Simulation summary

interstitial O in the near-interface region of the Al$_2$O$_3$/Ga-terminated GaAs(001) system, 0.7 Å into the GaAs from interface 2, the lower cation-terminated (001) face of GaAs against Al2O3, bonded to 4 Al at charge 0, bonded to 2 Al at charge -2 | HSE06 (remark: one site in one model; shallow levels aren't counted; the defect moves or rebonds away from this site; its depth differs with its charge) | thermodynamically stable charge state for E$_F$ at the GaAs valence band maximum: 0.00 e | lowest-energy charge state with the Fermi level at the GaAs CBM: -2 e